orthorhombic titanium dioxide (Pna2_1), +2% strain along [010], no Poisson relaxation
functional: PET-OMAD-S (machine-learned potential)
energy relative to the unstrained cell: 3.233 meV/atom
uniaxial stress, positive in tension: 2.132 GPa

orthorhombic Hg1 Mg3 Te4 (Amm2), +2% strain applied along the [001] axis
functional: PBEsol
energy relative to the unstrained cell: 0.865 meV/atom
uniaxial stress, positive in tension: 0.426 GPa

rhombohedral Pb5 S3 Se2 (R-3m), -4.5% strain applied along the [0001] axis
functional: optB88-vdW
energy relative to the unstrained cell: 8.989 meV/atom
uniaxial stress, positive in tension: -2.085 GPa

tetragonal aluminum monoxycarbide (P-4m2), (001) plane strained biaxially by -2%
functional: r²SCAN
energy relative to the unstrained cell: 7.205 meV/atom
mean in-plane stress, positive in tension: -5.197 GPa

rhombohedral calcium thioaluminate (R-3m), under +4.5% shear between [1-100] and [0001]
functional: PBEsol+D3(BJ)
energy relative to the unstrained cell: 1.888 meV/atom
shear stress: 0.627 GPa

Mg2Zn3S3Te2 (R3m), -1% uniaxial strain along [1-100]
functional: AM05
energy relative to the unstrained cell: 0.490 meV/atom
uniaxial stress, positive in tension: -0.619 GPa

rhombohedral Mg1 Pb3 S5 Sn1 (R3m), -1.2% strain applied along the [0001] axis
functional: r2SCAN+SOC
energy relative to the unstrained cell: 0.733 meV/atom
uniaxial stress, positive in tension: -0.790 GPa

CoB (Pnma), -3% biaxial strain in the (010) plane
functional: MACE-MPA-0 (machine-learned potential)
energy relative to the unstrained cell: 16.78 meV/atom
mean in-plane stress, positive in tension: -12.37 GPa

MoPt2 (Immm), -0.8% biaxial strain in the (100) plane
functional: PET-OMat-S (machine-learned potential)
energy relative to the unstrained cell: 2.997 meV/atom
mean in-plane stress, positive in tension: -3.958 GPa

monoclinic Ag1 C1 N1 S1 (C2/c), under +3% shear between [010] and [100]
functional: PBEsol
energy relative to the unstrained cell: 0.840 meV/atom
shear stress: 0.514 GPa

orthorhombic Ge1 O4 Si1 (Cmmm), (001) plane strained biaxially by -3%
functional: MACE-MPA-0+D3(BJ) (machine-learned potential)
energy relative to the unstrained cell: 24.16 meV/atom
mean in-plane stress, positive in tension: -15.71 GPa

Pt3Au2Cu (P-3m1), -0.5% uniaxial strain along [1-100]
functional: SevenNet-l3i5 (machine-learned potential)
energy relative to the unstrained cell: 0.190 meV/atom
uniaxial stress, positive in tension: -0.754 GPa

rhombohedral Mo1 O12 Y6 (R-3), under +3% shear between [11-20] and [1-100]
functional: PET-OMAD-S+D3(BJ) (machine-learned potential)
energy relative to the unstrained cell: 2.432 meV/atom
shear stress: 1.966 GPa

rhombohedral Al4 As1 P2 Sb1 (R3m), (0001) plane strained biaxially by +3%
functional: LDA
energy relative to the unstrained cell: 19.22 meV/atom
mean in-plane stress, positive in tension: 4.377 GPa

rhombohedral Ag2 Cl6 In1 Na1 (R3), (0001) plane strained biaxially by -3%
functional: WC
energy relative to the unstrained cell: 6.077 meV/atom
mean in-plane stress, positive in tension: -1.296 GPa

trigonal Pb2 S2 Sn1 Te1 (P-3m1), -1.2% strain applied along the [0001] axis
functional: PET-OMAD-S (machine-learned potential)
energy relative to the unstrained cell: 0.487 meV/atom
uniaxial stress, positive in tension: -0.444 GPa

tetragonal tantalum phosphide (I4_1md), -2.4% strain applied along the [001] axis
functional: revTPSS
energy relative to the unstrained cell: 6.740 meV/atom
uniaxial stress, positive in tension: -5.882 GPa

orthorhombic Al1 Ga1 N3 Sc1 (Imm2), (001) plane strained biaxially by -2%
functional: PBEsol
energy relative to the unstrained cell: 13.54 meV/atom
mean in-plane stress, positive in tension: -11.08 GPa

rhombohedral Ca1 Mg1 O2 (R-3m), (0001) plane strained biaxially by -0.8%
functional: rigid-ion Morse (force field)
energy relative to the unstrained cell: 1.129 meV/atom
mean in-plane stress, positive in tension: -1.965 GPa

tetragonal Co2 Ge2 Zr1 (I4/mmm), (110) plane strained biaxially by -1.6%
functional: PET-OMat-S (machine-learned potential)
energy relative to the unstrained cell: 7.413 meV/atom
mean in-plane stress, positive in tension: -5.081 GPa

InGaN2 (P-4m2), +2% biaxial strain in the (100) plane, other dimensions held
functional: PBEsol
energy relative to the unstrained cell: 11.90 meV/atom
mean in-plane stress, positive in tension: 6.962 GPa

cubic rubidium hexafluorotantalate (Fm-3m), +1% strain applied along the [111] axis
functional: PET-MAD-S 1.6+D3(BJ) (machine-learned potential)
energy relative to the unstrained cell: 0.094 meV/atom
uniaxial stress, positive in tension: 0.130 GPa

tetragonal Be2 Se1 Te1 (I-42d), (100) plane strained biaxially by +1.5%
functional: PBEsol
energy relative to the unstrained cell: 3.215 meV/atom
mean in-plane stress, positive in tension: 1.740 GPa

wurtzite indium nitride, +3% strain applied along the [1-100] axis
functional: PBEsol+D3
energy relative to the unstrained cell: 5.817 meV/atom
uniaxial stress, positive in tension: 4.102 GPa

zinc blende magnesium selenide, (111) plane strained biaxially by +1.2%
functional: TM
energy relative to the unstrained cell: 1.984 meV/atom
mean in-plane stress, positive in tension: 1.028 GPa

trigonal calcium magnesium nitride (P-3m1), -0.75% strain applied along the [0001] axis
functional: CHGNet 0.3.0 (machine-learned potential)
energy relative to the unstrained cell: 0.253 meV/atom
uniaxial stress, positive in tension: -0.792 GPa

Mg2C3 (Pnnm), +2.25% shear strain between [001] and [010]
functional: PET-MAD-S 1.6 (machine-learned potential)
energy relative to the unstrained cell: 0.581 meV/atom
shear stress: 0.625 GPa

Y3AlN (Pm-3m), +1.6% biaxial strain in the (111) plane
functional: PET-OMAD-S (machine-learned potential)
energy relative to the unstrained cell: 6.579 meV/atom
mean in-plane stress, positive in tension: 3.058 GPa

monoclinic I4 K1 Rb2 Tl1 (P2/m), +2.4% strain along [100], no Poisson relaxation
functional: PBEsol
energy relative to the unstrained cell: 1.585 meV/atom
uniaxial stress, positive in tension: 0.457 GPa

rhombohedral Fr1 Lu1 Se2 (R-3m), (10-10) plane strained biaxially by +0.8%
functional: PET-MAD-S 1.6 (machine-learned potential)
energy relative to the unstrained cell: 1.015 meV/atom
mean in-plane stress, positive in tension: 0.599 GPa

orthorhombic Ga1 P1 Sc2 (Cmcm), (001) plane strained biaxially by +1%
functional: MACE-MPA-0 (machine-learned potential)
energy relative to the unstrained cell: 1.826 meV/atom
mean in-plane stress, positive in tension: 1.466 GPa

LiNbO3-type magnesium titanate (R3c), -1% strain applied along the [11-20] axis
functional: LDA
energy relative to the unstrained cell: 0.815 meV/atom
uniaxial stress, positive in tension: -2.605 GPa